Calculated properties

Compound & Space group & System & Theory & Result \\
\hline
indium gallium antimonide (InGa$_{5}$Sb$_{6}$) & P3m1 & -2% biaxial strain in the (10-10) plane & PBEsol & lowest optical phonon frequency at Γ (imaginary shown as negative) 23.80 cm^-1 \\
intermetallic Pd$_{2}$In$_{3}$ & P$\bar{3}$m1 & +1% uniaxial strain along [11-20] & r2SCAN & lowest optical phonon frequency at Γ (imaginary shown as negative) 89.33 cm^-1 \\
C2 Mo1 Si2 Ta3 & P3m1 & - & MACE-MPA-0 (machine-learned potential) & lowest optical phonon frequency at Γ (imaginary shown as negative) 71.20 cm^-1 \\
Co2 Ge2 Si1 & P$\bar{3}$m1 & - & MACE-MPA-0 (machine-learned potential) & lowest optical phonon frequency at Γ (imaginary shown as negative) 141.8 cm^-1 \\
titanium niobium gallium carbide (TiNbGaC) & P6$_{3}$mc & - & PBEsol & lowest optical phonon frequency at Γ (imaginary shown as negative) 87.28 cm^-1; ρ$_{ph}$(300 K) in the ab plane 21.83 μΩ-cm; 300 K lattice-scattering resistivity along c 19.24 μΩ-cm; λ$_{ep}$ 0.213; electronic mean free path at T = 300 K 11.21 nm \\
MgLu3O & Pm-3m & - & HSE06 & lowest optical phonon frequency at Γ (imaginary shown as negative) 101.7 cm^-1 \\
L12 Pt$_{3}$Ag & Pm$\bar{3}$m & +0.8% biaxial strain in the (001) plane & LDA & lowest optical phonon frequency at Γ (imaginary shown as negative) 120.6 cm^-1 \\
MnP-type WP & Pnma & +4.5% biaxial strain in the (001) plane, other dimensions held & PET-OMAD-S (machine-learned potential) & lowest optical phonon frequency at Γ (imaginary shown as negative) 106.5 cm^-1 \\
MgBiO3 & R-3 & +2% biaxial strain in the (10-10) plane & PBEsol & lowest optical phonon frequency at Γ (imaginary shown as negative) 95.68 cm^-1 \\
Ba2SrCaSe4 & P2/m & - & PET-MAD-S 1.6+D3(BJ) (machine-learned potential) & lowest optical phonon frequency at Γ (imaginary shown as negative) 62.00 cm^-1; κ$_{l}$,avg (300 K) 4.661 W/mK; mean κ$_{lat}$ of the monoisotopic crystal at T = 300 K 4.741 W/mK \\
calcium vanadium oxide (Ca$_{2}$V$_{2}$O$_{7}$) & P$\bar{1}$ & +1% biaxial strain in the (001) plane & r2SCAN & lowest optical phonon frequency at Γ (imaginary shown as negative) 63.52 cm^-1; one-third of the trace of the high-frequency dielectric tensor 3.751; n$_{∞}$ (orientational average) 1.937 \\
Zr4AgGa & I422 & -2.4% uniaxial strain along [100] & PBEsol & lowest optical phonon frequency at Γ (imaginary shown as negative) 92.23 cm^-1 \\